Simulation summary

r2SCAN+rVV10 predicts that Ba2CuP (#194) has a formation enthalpy of -0.64 eV atom⁻¹. HSE06 hybrid DFT predicts that Sb2SiO5 (#36) has a formation enthalpy of -1.82 eV atom⁻¹. r2SCAN+rVV10 predicts that K3Rh9In3Sn8 (R-3m) has a formation enthalpy of -0.37 eV atom⁻¹. r2SCAN meta-GGA predicts that gallium antimonide has a formation enthalpy of -0.23 eV atom⁻¹. As measured, it has a formation enthalpy of -43.9 kJ/mol (298 K). r2SCAN meta-GGA predicts that Ba3SrGa2Sb2O12 (#160) has a formation enthalpy of -2.40 eV atom⁻¹. r2SCAN meta-GGA gives Sc2RuAl3 (P63/mmc) a formation enthalpy of -0.70 eV atom⁻¹. r2SCAN meta-GGA predicts that W3Si (#129) has a formation enthalpy of -0.12 eV atom⁻¹. r2SCAN+rVV10 gives ZnP6ON10 (#12) a formation enthalpy of -0.69 eV atom⁻¹. r2SCAN+rVV10 predicts that Li4ZnGa2SnO8 (#96) has a formation enthalpy of -2.10 eV atom⁻¹. r2SCAN meta-GGA gives CuHg2InS4 (Pmn21) a formation enthalpy of -0.43 eV atom⁻¹. r2SCAN meta-GGA gives Ti5In2B8 (#164) a formation enthalpy of -0.90 eV atom⁻¹. r2SCAN meta-GGA predicts that Ru4ZnSi3 (#229) has a formation enthalpy of -0.51 eV atom⁻¹. r2SCAN meta-GGA predicts that Li2Pd2Cu (I4/mmm) has a formation enthalpy of -0.26 eV atom⁻¹. r2SCAN+rVV10 predicts that pyrite-type MgSe2 (#205) has a formation enthalpy of -1.00 eV atom⁻¹. r2SCAN meta-GGA predicts that Gd8CuGa7O24 (#14) has a formation enthalpy of -2.84 eV atom⁻¹. r2SCAN meta-GGA gives hexagonal zinc metatitanate a formation enthalpy of -2.65 eV atom⁻¹. When it is measured, the formation enthalpy is -309.1 kcal/mol, or -2.681 eV/atom (298 K). r2SCAN meta-GGA gives Co6Pt2Si (#63) a formation enthalpy of -0.13 eV atom⁻¹. r2SCAN meta-GGA gives Be2Al3As3Te2 (#44) a formation enthalpy of -0.55 eV atom⁻¹. DFT (PBEsol) predicts that LaNiGa (P4/nmm) has a formation enthalpy of -0.54 eV atom⁻¹. r2SCAN meta-GGA predicts that PdHf8Ge3AsTe8 (#166) has a formation enthalpy of -0.87 eV atom⁻¹. r2SCAN meta-GGA gives AgBTe2 (#122) a formation enthalpy of 0.14 eV atom⁻¹. r2SCAN meta-GGA gives Sr2WMoO8 (I-4) a formation enthalpy of -2.83 eV atom⁻¹. r2SCAN+U gives Li2Ni23O24 (#10) a formation enthalpy of -1.25 eV atom⁻¹. r2SCAN meta-GGA gives Sr2La3Ge3 (#193) a formation enthalpy of -0.77 eV atom⁻¹. rev-vdW-DF2 gives Sm3Ru2In (#63) a formation enthalpy of -0.24 eV atom⁻¹. r2SCAN+rVV10 gives CsCoGaRuO6 (C2221) a formation enthalpy of -1.55 eV atom⁻¹. r2SCAN meta-GGA gives Hf4TaN4 (#87) a formation enthalpy of -1.63 eV atom⁻¹. r2SCAN meta-GGA predicts that CrMn7Si2B3 (#59) has a formation enthalpy of -0.31 eV atom⁻¹. rev-vdW-DF2 predicts that Nb4SbO8(PO4)3 (#81) has a formation enthalpy of -2.40 eV atom⁻¹. r2SCAN meta-GGA gives TlSr2Cr2OsO12 (#15) a formation enthalpy of -2.02 eV atom⁻¹. r2SCAN+rVV10 predicts that Sr2CdS3 (#62) has a formation enthalpy of -1.88 eV atom⁻¹. r2SCAN meta-GGA predicts that Nd2Sc2SnSiO (#12) has a formation enthalpy of -1.56 eV atom⁻¹.